r2SCAN gives orthorhombic NiIrP (Pnma, no. 62) a theoretical density of 12.25 g/cc, an energy relative to competing phases of 89 meV/atom, an atomization energy per atom of 5.49 eV atom⁻¹ and a D(E_F) of 0.28 per eV per atom. r2SCAN predicts that the (02-21) surface of rhombohedral Y2Pt3Cu (R-3m, no. 166) has a work function φ of 3.4 eV. r2SCAN predicts that orthorhombic SrMgAg2 (Pmma, no. 51) has a magnetic moment per atom of 0.0 μB per atom. Experimentally, PbSnS2 (Pnma) has an optical gap of 1.05 eV. r²SCAN+rVV10 gives monoclinic PbSnS2 (P21/m, no. 11) a calculated E_g of 1.0 eV. When RuO2 (P42/mnm) is measured, the density is 7.05 g/cm³ and the cohesive energy is 5.02 eV per atom (heats of formation). r2SCAN gives modified-fluorite ruthenia a theoretical density of 7.76 g/cc, an energy relative to competing phases of 74 meV/atom, an atomization energy per atom of 5.11 eV atom⁻¹ and a D(E_F) of 0.41 per eV per atom. r2SCAN predicts that the (100) surface of monoclinic Y2Mo4O15 (P21/c, no. 14) (slab: large) has an adsorption energy of H2O calculated with the r²SCAN functional of -0.87 eV. PBEsol predicts that D019 ZrNi3 has a shear modulus of 79 GPa and an elastic modulus of 208 GPa. r2SCAN predicts that ilmenite-type cobalt titanium trioxide (temperature: 300) (remark: without scattering by spins) has a r2SCAN Boltzmann-transport lattice thermal conductivity κ_l along the best-conducting direction at room temperature of 9.02 W/mK, an average LTC at room temperature excluding isotope scattering, from r2SCAN Boltzmann transport calculations of 9.03 W/mK, a r2SCAN-BTE κ_l ∥ a at room temperature of 9.02 W/mK, a component of the lattice thermal conductivity tensor along b at room temperature (DFT-r2SCAN, BTE) of 9.02 W/mK and a c-axis phonon thermal conductivity κ_ph at room temperature (Boltzmann transport equation, r²SCAN meta-GGA) of 9.01 W/mK. r2SCAN gives orthorhombic ZrNbNi6 (Pmm2, no. 25) a theoretical density of 8.94 g/cc, an energy relative to competing phases of 29 meV/atom, an atomization energy per atom of 5.34 eV atom⁻¹ and a D(E_F) of 0.57 per eV per atom. r2SCAN predicts that Heusler Pd2TiSn (Fm-3m, no. 225) has a theoretical density of 9.52 g/cc, an energy relative to competing phases of 25 meV/atom, an atomization energy per atom of 4.62 eV atom⁻¹ and a D(E_F) of 0.57 per eV per atom. r2SCAN predicts that a neutral N vacancy defect in orthorhombic Zr3FeN (Cmcm, no. 63) has a vacancy-induced change in total magnetic moment of 0.01 μ_B. r2SCAN gives the (041) surface of orthorhombic ScZr2Ni (Cmcm, no. 63) (NM calculation) a work function φ of 3.5 eV. r2SCAN gives a dilute Ca solute in Ti8C2N (C2/m) a Ca solution enthalpy of 2.89 eV, a heat of solution of calcium at its solubility limit of 2.89 eV and a misfit volume of Ca of 9.1 Å³. PBEsol gives Hf24MnSi15 (Imm2) a formation energy per atom of -0.8 eV atom⁻¹. r2SCAN gives the (010) surface of orthorhombic perovskite sodium metaantimonate (remark: may be polar) a specific surface energy of 1.6 J m-2. HSE06 predicts that orthorhombic AlSb3O6 (Cmc21, no. 36) has a calculated minimum direct band gap of 4.11 eV. r2SCAN gives PrMgGe (P4/nmm) (remark: 4f moments left out) a magnetic moment per atom of 0.3 μB per atom. evGW0 predicts that MgZn2Se3 (Imm2) has a calculated E_g of 3.5 eV. In the lab, Ca3Cr2Si3O12 (Ia-3d) shows a shear modulus of 92 GPa (uvarovite, garnet, single crystal, 298 K). r²SCAN+U gives uvarovite (Ca3Cr2Si3O12) a shear modulus of 96 GPa and an elastic modulus of 239 GPa. r2SCAN predicts that tetragonal Zn2SnSiP4 (I-4, no. 82) has a B_0 of 82 GPa. r²SCAN+rVV10 gives Td-niobium iridium tetratelluride a magnetic moment per atom of 0.0 μB per atom. r2SCAN predicts that the (110) surface of tetragonal NaInTe2 (I-42d, no. 122) has a specific surface energy of 0.3 J m-2. r2SCAN predicts that the (10-1) surface of monoclinic SrCaLaBiO6 (Pc, no. 7) has a specific surface energy of 1.1 J m-2. r2SCAN gives a neutral Zn vacancy defect in orthorhombic CaZnO2 (Pnma, no. 62) a vacancy-induced change in total magnetic moment of 0.46 μ_B.